We ran harmonic transition-state theory on RPBE//rev-vdW-DF2 on scission of surface-bound CHC(C)C into surface-bound CHCC and a carbon adatom on Ru(10-15) and found that its log10 k_fwd (s⁻¹) at 200 °C is 6.6, its log10 k_fwd (s⁻¹) at 300 °C is 7.8, its log10 k_fwd (s⁻¹) at 400 °C is 8.6 and its log10 of the reverse reaction rate per site in s⁻¹ at unit coverages and 300 °C is -3.4.

We ran rev-vdW-DF2 on the band of the Al-O stretch of OH bonded to two Al (mixed with the bend of OH bonded to two Al; 2 modes per cell) at the reacting site after the step O-H* + O-MoF5* → (O)2MoF4* + HF (earlier: MoF6 binds at O-H and loses F as HF) on hydroxylated α-Al₂O₃(0001) slab bearing 15.3 bridging OH per square nanometer of surface (A_cell = 1.4 nm²) (remark: the product may have lower forms) and found that its average length of the bonds undergoing the stretching vibration is 1.805 Å.

We ran r²SCAN on a Si dangling bond back-bonded to three Si atoms near the HfSiO₄/Si(001) interface (0.6 Å into the Si from interface 1, the upper (001) face of Si against HfSiO4, total charge 0, reaction: Si• + H2 → Si-H + H) (remark: one path at one site in one model; the released atom ends up bonded, not free; the same calculation in HSE06 missed its lab check) and found that its E_IS relative to neutral DB + H₂(g) is 0.07 eV, its relative energy of the transition state (zero: separated neutral dangling bond and H₂ gas molecule) is 1.11 eV and its asymptotic reaction energy (separated reactants to separated products) is 1.24 eV.

When the band of the antisymmetric Ge-H stretch of GeH3 bonded to Ge (4 modes per cell) at the reacting site after the step Ge2H6(g) → GeH3* + GeH3* (at the two atoms of one dimer (bare Ge and bare Ge)) on Si(001)-(2×1) slab with the remaining surface sites passivated by hydrogen (A_cell = 2.4 nm²) is calculated with rev-vdW-DF2 (remark: the product may have lower forms), the average length of the bonds undergoing the stretching vibration is 1.542 Å.

When an O atom (bonded to 1 Ga and 3 Zn at 1.85 to 2.13 Å) in amorphous In-Ga-Zn oxide (In:Ga:Zn = 1:3:6) (defect-free, quenched sample 4) is calculated with HSE06 on r²SCAN geometries (remark: such values missed their lab check; a learned potential made the glass), the ¹⁷O quadrupole coupling constant (C_Q) is 1.98 MHz.

We ran CCSD(T)//ωB97X-D3(BJ) on MoF₂ → MoF + F (gas phase) (remark: not checked against measurements) and found that its BDE at 0 K is 5.25 eV.

When the reactant complex of the gas-phase insertion MoCl5 + SiCl2 → Mo(SiCl3)Cl4 (doublet) is calculated with ωB97M-V//ωB97X-D3(BJ) (remark: not checked against measurements), the enthalpy relative to the separated reactants at 298 K is -44.9 kJ/mol.

When adsorbed O₃ on β-Si₃N₄(0001) with surface densities of 6.0 nm⁻² NH₂ and 6.0 nm⁻² NH (coverage 0.67 per nm², reacted: split into O2 (on Si) and NOH2 (with NH2 from the surface, unbound), 1 O-O bond opened) is calculated with r²SCAN+rVV10 (remark: not checked against measurements; other products may be lower), the energy of reactive adsorption from the gas phase, negative for exothermic adsorption is -1.61 eV.

When a Ga atom (neighbours O at 1.82, 1.84, 1.84 and 1.86 Å; nearest metal Zn at 2.99 Å; 4.45 Å from the defect) at an O vacancy (charge +1; the missing O was bonded to 2 Ga and 2 Zn; nearest metals Zn at 1.4 Å, Ga at 1.8 Å, Zn at 2.3 Å, Ga at 2.3 Å and Ga at 3.4 Å) in a-In–Ga–Zn–O with cation ratio In:Ga:Zn = 1:3:2 is calculated with HSE06 on r²SCAN geometries (remark: a learned potential made the glass; this form is never the stable one in HSE06), the local s spin magnetization inside the PAW sphere is 0.002 electrons, the p-electron spin moment of the atom within its PAW sphere is 0.003 electrons and the d-projected spin population within the atomic PAW sphere is 0.001 electrons.

When dissociation of adsorbed N₂ into 2 adsorbed N atoms on Ir(211) is calculated with harmonic transition-state theory on RPBE//rev-vdW-DF2 (remark: a much lower path may exist), the log10 k_fwd (s⁻¹) at 200 °C is -9.5, the log10 k_fwd (s⁻¹) at 300 °C is -5.9, the log10 k_fwd (s⁻¹) at 400 °C is -3.3, the log10 of the reverse reaction rate per site in s⁻¹ at unit coverages and 300 °C is -5.5 and the common logarithm of the reaction probability per molecule striking the surface from the gas at 300 °C is -16.1.

We ran r²SCAN-D4//ωB97X-D3(BJ) on the product complex of the gas-phase silylation CoCp(CO)2 + SiH4 → Co(SiH3)(CO)2 + CpH (multiplicity: singlet) (remark: not checked against measurements) and found that its enthalpy relative to the separated reactants at 298 K is -9.2 kJ/mol.

When the Σ29 (423)[11-2] symmetric tilt grain boundary in CsCl-type RhAl is calculated with RPBE (remark: not checked against measurements), the work of separation (W_sep) is 2.50 J/m2.

We ran a collision-limit estimate on CCSD(T)//PBE0-D3(BJ) on the gas-phase reaction SeMePh → SeMe + Ph (remark: not checked against measurements) and found that its maximum possible log10 k∞ at 200 °C, k∞ in s⁻¹ is -15.7, its maximum possible log10 k∞ at 300 °C, k∞ in s⁻¹ is -9.7 and its maximum possible log10 k∞ at 400 °C, k∞ in s⁻¹ is -5.5.

When a freestanding MoSe₂ monolayer with adsorbed H₂S (intact molecule, surface coverage 0.66 nm^-2) is calculated with rev-vdW-DF2//r²SCAN+rVV10 (remark: not checked against measurements), the E_ads (negative for stable adsorption) is -0.16 eV.

When a Fe atom occupying a Si lattice site (Fe_{Si}) in alpha-quartz SiO₂ [P3₂21, #154] (q = -1, S = 5/2, approximately C2 symmetry) is calculated with HSE, the total net spin on iron atoms is 4.26 electrons, the total net spin on oxygen atoms is 0.69 electrons and the total net spin on silicon atoms is 0.06 electrons.

When body-centered cubic K (r2SCAN-relaxed structure) is calculated with GGA-PBEsol, the average carrier speed at the Fermi level is 7.88 ×10⁵ m/s.

When dissociative electron attachment to gas-phase CHF₂CF₂ yielding F⁻ and C₂HF₃ (parent molecule: 1,1,2,2-tetrafluoroethyl radical) is calculated with CCSD(T)//ωB97X-D3(BJ) (remark: not checked against measurements), the thermochemical reaction threshold ΔE(0 K) is -0.85 eV.

When the reaction CH4* → CH3* + H* on Si-terminated C49-TiSi2(021) (axes a < c < b) is calculated with harmonic transition-state theory on RPBE//rev-vdW-DF2 (remark: the barrier may be too low, as DFT didn't follow the whole path), the log10 k_fwd (s⁻¹) at 200 °C is -7.7, the log10 k_fwd (s⁻¹) at 300 °C is -4.7, the log10 k_fwd (s⁻¹) at 400 °C is -2.6, the log10 of the reverse reaction rate per site in s⁻¹ at unit coverages and 300 °C is -3.5 and the common logarithm of the reaction probability per molecule striking the surface from the gas at 300 °C is -17.8.

When CsRu₂As₂ (cesium ruthenium arsenide) [I4/mmm, #139] (r2SCAN-relaxed structure) is calculated with GGA-PBEsol, the average carrier speed at the Fermi level is 3.84 ×10⁵ m/s.

When trimethyl(pyrrolidino)silane adsorbed on W(110), with half a layer of O in threefold hollows (2×1) (intact molecule, surface coverage 0.88 nm^-2) is calculated with r²SCAN+rVV10, the slab deformation energy is 0.05 eV, the adsorbate deformation energy is 0.21 eV, the interaction term of the adsorption energy, with adsorbate and surface in their deformed geometries is -1.30 eV and the dispersion component of the adsorption energy from the nonlocal correlation functional is -0.70 eV.

We ran RPBE on the N interstitial (Nᵢ) in Al [Fm-3m, #225] (remark: not checked against measurements) and found that its relative formation energy of N (most stable site = 0) is 0.00 eV.

We ran LAK on r²SCAN geometries on an O atom (bonded to 3 In and 1 Zn at 2.10 to 2.28 Å) in amorphous In-Ga-Zn oxide (In:Ga:Zn = 2:1:2) (defect-free, quenched sample 4) (remark: such values missed their lab check; a learned potential made the glass) and found that its ¹⁷O quadrupole coupling constant (C_Q) is 3.56 MHz.

When antipolar orthorhombic Pbca Hf₀.₅Zr₀.₅O₂ with a cobalt cation fraction of 3.12% and a compensating oxygen-vacancy concentration of 1.56% of O sites (zero pressure, one Zr₁₆Hf₁₅CoO₆₃ SQS) is calculated with r²SCAN+rVV10, the effective coordination number of Co is 5.9, the mean bond distance of Co to its bonded neighbours is 2.137 Å, the effective coordination number of Hf is 6.7, the mean bond distance of Hf to its bonded neighbours is 2.127 Å, the effective coordination number of Zr is 6.8 and the mean bond distance of Zr to its bonded neighbours is 2.148 Å.

When an isolated pair of neutral Li and Cl atoms (lowest electronic state found, spin-unrestricted) is calculated with scalar-relativistic Hartree-Fock (remark: unlike r2SCAN's), the net number of unpaired electrons at 0.1 Å is 0.00 and the net number of unpaired electrons at 0.2 Å is 2.